Calculated properties

According to ωB97M-V//r2SCAN+rVV10, hexamethyldisiloxane adsorbed on α-cristobalite SiO2(101) with 4.9 single silanols per nm² (molecularly adsorbed at 0.61 per nm²) (remark: the same calculation in r2SCAN+rVV10 missed its lab check) has an adsorption energy (negative if bound) of -0.90 eV. According to RPBE-D3//r2SCAN+rVV10, atomic H adsorbed on amorphous Al2O3 with 7.2 F per nm² (coverage of 0.90 nm⁻²) (remark: not checked against measurements; one small patch, and a learned potential made the glass; the surface is metastable, as it has a lower form) has an adsorption energy (negative if bound) of -0.91 eV and an adsorption energy relative to ½ H2 of 1.38 eV. At the HSE06-D3//r2SCAN+rVV10 level, SiF2 adsorbate on Si(111) with a complete Si–H termination layer (molecularly adsorbed at 0.87 per nm²) (remark: not checked against measurements) shows an adsorption energy (negative if bound) of -0.35 eV. According to r2SCAN+rVV10, H2O adsorbed on a free monolayer of MoS2, with one top S in 16 missing (coverage 0.72 per nm², intact) (remark: not checked against measurements) has an adsorption energy (negative if bound) of -0.22 eV. At the HSE06-D3//r2SCAN+rVV10 level, atomic H adsorbed on chlorinated monoclinic HfO2(-111), with 2.3 terminal Cl and 6.9 bridging Cl per nm² (coverage 0.76 per nm²) (remark: not checked against measurements) shows an adsorption energy (negative if bound) of -0.79 eV and an adsorption energy relative to ½ H2 of 1.47 eV. According to vdW-DF2, SiH2(NEt2)2 adsorbed on Ru(0001), with a quarter layer of O in hcp hollows (2×2) (molecularly adsorbed at 0.57 per nm²) (remark: not checked against measurements; partly dissociated, with a bond stretched by over 18%; at best metastable, as a reacted form is lower in r2SCAN+rVV10; a bond of the surface opens) has an adsorption energy (negative if bound) of -0.99 eV. At the RPBE//rev-vdW-DF2 level, C2H4 adsorbed on Ir(111) already carrying 9.7 Zn adatoms per square nanometre (slab cell with a surface area of 1.03 nm²) (remark: the same calculation in rev-vdW-DF2 missed its lab check on clean surfaces) shows an adsorption energy E_ads (negative = bound) of 0.02 eV and a change in adsorption energy relative to the clean surface (positive = weaker binding) of 0.63 eV. At the rev-vdW-DF2 level, the aminosilane (CH3)3Si-N(CH3)2 on an otherwise adsorbate-free Co(0001) facet (molecularly adsorbed at 1.19 per nm²) (remark: the same calculation in r2SCAN+rVV10 missed its lab check) shows an adsorption energy (negative if bound) of -0.86 eV. According to optB88-vdW//rev-vdW-DF2, SiH3N(CH3)2 adsorbed on Mo(111) (remark: the same calculation in rev-vdW-DF2 missed its lab check; some starts fell apart, so it may be short-lived) has an adsorption energy E_ads (negative = bound) of -2.23 eV and a ΔE_form (ref. CH4(g), NH3(g), SiH4(g), H2(g)) of -0.66 eV. According to HSE06-D3//r2SCAN+rVV10, HexSH adsorbed on Si0.5Ge0.5(100)-(2×1), with one H on each dimer atom (molecularly adsorbed at 0.82 per nm²) (remark: not checked against measurements; one random arrangement of the alloy) has an adsorption energy (negative if bound) of -0.66 eV. At the rev-vdW-DF2 level, Ni(iPr-dad)2 adsorbed on Ni/Si-terminated NiSi(111) (iPr-dad: 1,4-diisopropyl-1,4-diazabutadiene) (remark: this method missed its lab check) shows an adsorption energy E_ads (negative = bound) of -1.86 eV and a formation energy referenced to solid Ni and gas-phase CH4, NH3 and H2 of 13.89 eV. According to r2SCAN+rVV10//rev-vdW-DF2, atomic Cl adsorbed on Si-terminated C54-TiSi2(111) (remark: the same calculation in rev-vdW-DF2 missed its lab check) has an adsorption energy E_ads (negative = bound) of -3.32 eV and a formation energy w.r.t. HCl(g) + H2(g) of -1.05 eV. At the optB88-vdW//rev-vdW-DF2 level, SiCl3I on Si-terminated tetragonal MoSi2(112) (remark: the same calculation in rev-vdW-DF2 missed its lab check) shows an adsorption energy E_ads (negative = bound) of -0.63 eV and a ΔE_form (ref. HCl(g), SiH4(g), HI(g), H2(g)) of -3.72 eV. According to optB88-vdW//rev-vdW-DF2, TaF4 adsorbed on N-terminated ε-TaN(10-11) (remark: the same calculation in rev-vdW-DF2 missed its lab check) has an adsorption energy E_ads (negative = bound) of -4.54 eV and a formation energy referenced to solid Ta and gas-phase HF and H2 of -7.78 eV. At the rev-vdW-DF2 level, CH2F2/RuAl(110), clean surface (molecularly adsorbed at 1.00 per nm²) (remark: the same calculation in r2SCAN+rVV10 missed its lab check) shows an adsorption energy (negative if bound) of -0.21 eV. At the rev-vdW-DF2//r2SCAN+rVV10 level, hexafluoroacetylacetone (enol) adsorbed on β-Si3N4(0001) with 6.0 NH2 and 6.0 NH per nm² (molecularly adsorbed at 0.67 per nm²) (remark: not checked against measurements; at best metastable, as a reacted form is lower in r2SCAN+rVV10) shows an adsorption energy (negative if bound) of -0.45 eV. At the RPBE//rev-vdW-DF2 level, TiI3 on N/Ti-terminated TiN(100) (remark: the same calculation in rev-vdW-DF2 missed its lab check) shows an adsorption energy E_ads (negative = bound) of -1.86 eV and a formation energy referenced to solid Ti and gas-phase HI and H2 of -4.45 eV. At the rev-vdW-DF2//r2SCAN+rVV10 level, trisilylamine adsorbed on AlN(0001), with NH2 on three in four of the top Al atoms and NH3 on the rest (molecularly adsorbed at 1.00 per nm²) (remark: not checked against measurements; the slab has an unscreened polarization field) shows an adsorption energy (negative if bound) of -0.46 eV. At the HSE06-D3//r2SCAN+rVV10 level, HF* on hexagonal La2O3(0001) hydroxylated to 10.0 OH per nm² (molecularly adsorbed at 0.83 per nm²) (remark: not checked against measurements; one of several forms of this termination; the surface is metastable, as it has a lower form; at best metastable, as a reacted form is lower in r2SCAN+rVV10) shows an adsorption energy (negative if bound) of -1.05 eV. At the ωB97M-V//r2SCAN+rVV10 level, SiHCl3 adsorbed on the hydroxylated monoclinic ZrO2 (-111) surface (4.5 bridging OH/nm²) (molecularly adsorbed at 0.75 per nm²) (remark: not checked against measurements; at best metastable, as a reacted form is lower in r2SCAN+rVV10; a bond of the surface opens) shows an adsorption energy (negative if bound) of -2.28 eV. According to RPBE-D3//r2SCAN+rVV10, SiCl2 precursor or gas species adsorbed on hydroxylated anatase TiO2(001), terminal OH site density 4.7/nm² (molecularly adsorbed at 0.78 per nm²) (remark: not checked against measurements; the gap nearly closes, so it's sensitive to the cell and method; the real surface's reconstruction is left out; a bond of the surface opens) has an adsorption energy (negative if bound) of -2.76 eV. According to optB88-vdW//rev-vdW-DF2, HN(CH3)2 on Si-terminated Mo5Si3(110) (remark: the same calculation in rev-vdW-DF2 missed its lab check) has an adsorption energy E_ads (negative = bound) of -1.14 eV and an energy of formation from CH4(g), NH3(g) and H2(g) of 0.74 eV.